Simulation summary

Formula  Space group  Case  Functional  Remark  Result
Al(acac)I2* on Al/Co-terminated CoAl(110)  -  acac: acetylacetonate  rev-vdW-DF2  an adsorbate has partly split; some starts fell apart, so it may be short-lived  shortest Al–Co bond length between adsorbate and surface 2.39 angstrom; shortest aluminum-aluminum bond from adsorbate to surface 2.86 angstrom; shortest I–Co bond length between adsorbate and surface 2.57 angstrom; shortest I–Al bond length between adsorbate and surface 3.08 angstrom; r_max(C–C), adsorbate-internal bonds 1.49 angstrom; length of the Al–O bond in the adsorbed state 1.83 angstrom
AlN(10-10), with one NH2 on each top Al and one H on each top N  -  etch step *NH + HBr(g) → Br (held as an anion, near the surface but with no covalent bond to it) + *NH-H (HBr splitting its H-Br bond), 0.93 nm² cell  r2SCAN+rVV10  other bonds change too  zero-point vibrational energy correction to the reaction energy, separated reactants to product 0.16 eV
organosilicate glass (SiCOH) with CH3/Si = 1 (Si22C22O33H66 model)  -  one Ar atom, guest stationary in the most stable position of one cell, its centre 2.66 Å from the nearest atom of the empty glass, nearest guest–host pair Ar–H at 2.77 Å  r2SCAN+rVV10  the glass is a bond-switching model  net Bader charge of the argon atom -0.01 e; maximum host-atom displacement 0.24 angstrom; E_strain (glass) 0.01 eV
fluorinated bixbyite In2O3(111), with 3.4 F per nm²  -  ligand transfer F* + AlCl(CH3)2 → CH3* + AlFCl(CH3), which hands CH3 to a top In atom (originally bonded to 3 O and 3 F), 1.78 nm² cell  RPBE//r2SCAN+rVV10  not checked against measurements  adsorption energy of the unreacted molecule (negative = exothermic) -1.02 eV; ΔE_rxn (separated reactants → separated products) 0.13 eV; energy of the adsorbed products relative to the separated reactants, before desorption -1.54 eV; E_des of the gaseous product 1.67 eV
gas-phase dissociative electron attachment e⁻ + Zn(SMe)2 → Zn(SMe) + SMe⁻  -  -  CCSD(T)//ωB97X-D3(BJ)  not checked against measurements  0 K thermochemical threshold energy 1.58 eV
β-Ga2O3  C2/m  interstitial F, charge -1, no free-carrier scattering, 1e20 defects/cm³  r2SCAN + T-matrix and Boltzmann transport  this method missed its lab check on dopants that give free carriers; the defect's scattering is probably a little low  mean phonon-defect scattering rate at 1.5 THz (force-constant perturbation only) 1.3 ns⁻¹; mean phonon-defect scattering rate at 2 THz (force-constant perturbation only) 5.8 ns⁻¹; mean phonon-defect scattering rate at 3 THz (force-constant perturbation only) 30 ns⁻¹; mean phonon-defect scattering rate at 4 THz (force-constant perturbation only) 80 ns⁻¹; mean phonon-defect scattering rate at 6 THz (force-constant perturbation only) 80 ns⁻¹
amorphous indium gallium zinc oxide with an atomic ratio of In:Ga:Zn = 2:1:1  -  O atom (bonded to 2 In, 1 Ga and 1 Zn; to 1 In, 1 Ga and 1 Zn without the defect; 4.00 Å from the defect) at interstitial H (charge -1; as a hydroxyl; nearest metals In at 2.6 Å, In at 2.7 Å, Zn at 2.8 Å, Ga at 2.8 Å and Zn at 3.2 Å)  r2SCAN  such values missed their lab check; a learned potential made the glass; it may ionize in a larger cell; metals trap two of the electrons, and in HSE06 such forms are almost never as stable as charge +1  ¹⁷O quadrupolar coupling constant C_Q -2.79 MHz; asymmetry parameter η of the electric field gradient tensor 0.85
c-BP  -  N in an interstitial position  r2SCAN with HSE06 band edges  a lower state may be missing  zero-phonon line for hole capture in charge state -1 1.04 eV; reorganization energy for hole capture by the q = -1 defect 0.19 eV; average vibrational quantum for hole capture by a center of charge -1 65 meV; lower bound on the HR factor for hole capture at charge -1 3.0; classical hole capture barrier (q = -1) 0.95 eV; emission bandwidth at 300 K for hole capture by a center of charge -1 0.28 eV
bare anatase TiO2(101)  -  etch step Cl2(g) → Cl (on 1 O) + Cl (on 1 Ti) (Cl2 breaking its Cl-Cl bond), 1.16 nm² cell  r2SCAN+rVV10  -  Cl–Cl distance at the saddle point, bond broken by the reaction 2.60 angstrom; lower bound on the imaginary frequency of the transition state 113 cm^-1
reaction Ta((CH3)3CNH)(NH2)* → Ta((CH3)3CN)(NH2)* + H* on N-terminated ε-TaN(10-11)  -  -  harmonic transition-state theory on r2SCAN+rVV10//rev-vdW-DF2  the same calculation in rev-vdW-DF2 missed its lab check on barriers; the barrier may be too low, as DFT didn't follow the whole path  log10 of the rate constant of the forward reaction in s⁻¹ at 200 °C 7.8; log10 of the rate constant of the forward reaction in s⁻¹ at 300 °C 8.9; log10 of the rate constant of the forward reaction in s⁻¹ at 400 °C 9.7; lg(k_rev/s⁻¹) at 300 °C, site-normalised, unit coverages -3.2
monoclinic HfO2  -  Cu substituting for Hf, net magnetization 2 μB (q = -1), 1 μB (q = -2), metastable geometry for q = -1  r2SCAN  such values missed their lab check  relaxation energy in charge state -2, from the equilibrium geometry of charge state -1 1.09 eV
bare Ru(0001) vs. methylated amorphous SiO2 standing in for SiOCH, σ(Si-CH3) = 2.8 nm⁻², σ(OH) = 1.4 nm⁻²  -  initial uptake of tricarbonyl(2,3-dimethylbutadiene)ruthenium after the inhibitor aniline (100 Pa; a full layer wherever it stays), precursor pressure at the surface 10 Pa  transition-state theory on optB88-vdW//r2SCAN+rVV10 (no better than guessing on published processes)  r2SCAN+rVV10 missed its lab check on sticking probabilities; first steps on ideal surfaces, not a film's selectivity; one patch of a glass that a learned potential made; the slab may have a lower form; this approach missed its lab check on selectivity; uptake on Ru(0001) may be too high; uptake on SiOCH is rough  log10[uptake rate on Ru(0001) / uptake rate on SiOCH] at 150 °C 10.5
alpha-quartz SiO2  P3221  F on O's site next to interstitial F, in its lowest form at each charge  HSE06  the pair may not be bound; not checked against measurements  (2-/0) defect level above the top of the valence band 7.10 eV; rate of change with pressure of E_T − E_V for the (0/-2) level -36 meV/GPa; rate of change with pressure of E_C − E_T for the (0/-2) level 141 meV/GPa
TaFCl + Cl⁻ channel of DEA to gaseous TaFCl2  -  -  PBE0-D3(BJ)//ωB97X-D3(BJ)  not checked against measurements; a ground state's spin is unsure  0 K thermochemical threshold energy 1.28 eV
gas-phase reaction cyclo[C(CH2CH3)(SiH3)CHCHCHCH] → cyclo[CH(CH2CH3)CHCHCHCH] + SiH2  -  -  r2SCAN+rVV10//PBE0-D3(BJ)  the same calculation in ωB97M-V missed its lab check on main-group barriers; the saddle lies below the separated products  activation enthalpy of an individual reaction step at 298 K 256.3 kJ mol⁻¹
c-BN  -  interstitial N, charge 0, spin 1/2, about D2 symmetry, nucleus: N with 4 B at 1.53 to 1.58 Å, 2.24 Å from the atom with the most spin, mean of 4 alike  HSE06  -  ¹⁴N A-tensor eigenvalue of smallest magnitude 8.95 MHz; ¹⁴N A-tensor eigenvalue of intermediate magnitude 9.01 MHz; A(¹⁴N) principal value (largest in magnitude) 15.6 MHz; core spin-polarisation contribution to the ¹⁴N Fermi contact term -1.81 MHz
gaseous SnMeBr2  -  name: dibromo(methyl)tin  binary-encounter-Bethe (BEB) theory on Hartree-Fock orbitals with an ωB97M-V threshold  not checked against measurements  10 eV total electron ionisation (EI) cross-section 0.213 Å²; 12 eV total electron ionisation (EI) cross-section 0.855 Å²; 15 eV total electron ionisation (EI) cross-section 3.23 Å²; 20 eV total electron ionisation (EI) cross-section 6.98 Å²; 30 eV total electron ionisation (EI) cross-section 11.5 Å²; 50 eV total electron ionisation (EI) cross-section 14.5 Å²
the Si adatom on Ru/Si-terminated CsCl-type RuSi(211)  -  ideal cut  r2SCAN + transition-state theory with r2SCAN vibrations  this method missed its lab check on pure metals' adatoms; this ideal face wouldn't be stable in equilibrium  log10 of the in-plane defect diffusivity perpendicular to [01-1] in cm²/s at 300 °C -11.9
a shorted capacitor of wurtzite Al0.67Sc0.33N (0001) between Al(111) electrodes  -  8 cation planes thick, ordered alloy with zigzag chains of the rarer cation, fcc Al strained to fit the film, abrupt single-domain model, with 1 N added for each outermost cation at its top interface  PBEsol with a finer k-mesh on r2SCAN+rVV10 geometries  not checked against measurements; an electrode reconstructed  energy per unit area for upward polarization relative to downward 0.79 J/m2
Si  -  Nb substitutional, charge state -1, 2 unpaired electrons, free-carrier scattering neglected, defect concentration 1 × 10²⁰ cm⁻³  HSE06 (partly with r2SCAN force constants) + T-matrix and Boltzmann transport  the same calculation in r2SCAN missed its lab check on dopants that give free carriers; leaves out scattering by the defect's spin or reorientation; from a small supercell, whose images affect the defect strongly  200 K lattice thermal conductivity 99.3 W m⁻¹ K⁻¹; 400 K lattice thermal conductivity 56.7 W m⁻¹ K⁻¹; 600 K lattice thermal conductivity 41.0 W m⁻¹ K⁻¹
surface reaction HCOOH(ads) + O(ads) → HCOO(ads) + OH(ads) on W(110)  -  -  harmonic transition-state theory on r2SCAN+rVV10//rev-vdW-DF2  the same calculation in rev-vdW-DF2 missed its lab check on barriers  log10 of the forward rate constant in s⁻¹ at 200 °C, per site at unit coverages 9.9; log10 of the forward rate constant in s⁻¹ at 300 °C, per site at unit coverages 10.4; log10 of the forward rate constant in s⁻¹ at 400 °C, per site at unit coverages 10.8; lg(k_rev/s⁻¹) at 300 °C, site-normalised, unit coverages 11.6
gas-phase ion-pair formation e⁻ + IO → O⁻ + I⁺ + e⁻  -  -  PBE0-D3(BJ)//ωB97X-D3(BJ)  not checked against measurements  0 K thermochemical threshold energy 11.29 eV
polar orthorhombic (Pca21) Hf0.5Zr0.5O2 with Y on 3.12% of the cation sites, Ga on 3.12% of the cation sites and compensating vacancies on 1.56% of the O sites  -  stress-free, one quasi-random Hf15Zr15YGaO63 cell, lowest unconstrained path found for polarization reversal in 32 formula units  r2SCAN+rVV10  -  transition-state volume per cation 33.57 Å3; theoretical energy gap (at the transition state) 4.30 eV
isolated neutral Fe–Pd diatomic system  -  lowest state found, referenced to the free atoms  scalar-relativistic LDA  not checked against measurements  E_int at R = 0.7 Å 548.1 eV; E_int at R = 0.8 Å 312.6 eV; E_int at R = 0.9 Å 185.4 eV; E_int at R = 1 Å 112.1 eV; E_int at R = 1.1 Å 68.27 eV; E_int at R = 1.2 Å 41.31 eV
wurtzite-type AlN containing O at 6.25% of anion sites and charge-balancing cation vacancies at 2.08% of cation sites  -  Al47N45O3 cell, film with (0001) orientation at 0% equibiaxial strain  r2SCAN+rVV10  not checked against measurements  static dielectric constant perpendicular to c at fixed strain 7.55; ε_33^S (static) 9.19
isolated neutral V–I diatomic system  -  lowest-energy electronic state found  scalar-relativistic r2SCAN  -  HOMO energy at 0.3 Å -5.95 eV; HOMO energy at 0.35 Å -5.24 eV; HOMO energy at 0.4 Å -5.54 eV; HOMO energy at 0.45 Å -5.60 eV; HOMO energy at 0.5 Å -4.91 eV; HOMO energy at 0.6 Å -4.18 eV
polar orthorhombic ZrO2 with Ge substituting for 6.25% of the cations  -  Zr30Ge2O64 SQS (one configuration), (111) film strained biaxially by -2%, collective polarization reversal, anions crossing the cation planes, Pbcm-mediated  HSE06 on r2SCAN+rVV10 geometries  not checked against measurements  activation barrier for ferroelectric switching 156.4 meV per formula unit
interstitial O in a stack of amorphous ZrO2 between TiN(001) electrodes  -  2.0 Å from the electrode's outer plane at interface 2, 8.6×10¹³ per cm²  PBEsol  one site in one model; the defect moves or rebonds away from this site; includes a wider rearrangement of the stack; not checked against measurements  defect formation energy, E_F set by the metal electrode, μ from the total energy of the O2 molecule -4.21 eV
CoSi (201) surface  P2_13  outer planes as cut: Si/Si/Si/Co at depths of 0.0/0.4/0.6/0.8 Å  optB88-vdW//rev-vdW-DF2  not checked against measurements  γ_surf (at mid-range chemical potentials) 1.99 J/m2
gaseous GaMe2(nPr)  -  -  PBE0-D3(BJ)  -  total dipole moment 0.20 D; orbital energy of the HOMO -6.99 eV; theoretical E_LUMO − E_HOMO 6.48 eV; zero-point correction 430.8 kJ mol⁻¹; S°_298 431 J/(mol K); harmonic frequency of the mode with the highest IR intensity 776 cm^-1
Σ57 (445)[1-10] symmetric tilt boundary of a bcc molybdenum bicrystal  -  -  PBEsol  the same calculation in r2SCAN missed its lab check  grain boundary energy 2.050 J/m2
gaseous ZrCp2Cl2  -  name: dichlorobis(cyclopentadienyl)zirconium  ωB97X-D3(BJ)  -  zero-point vibrational energy 4.744 eV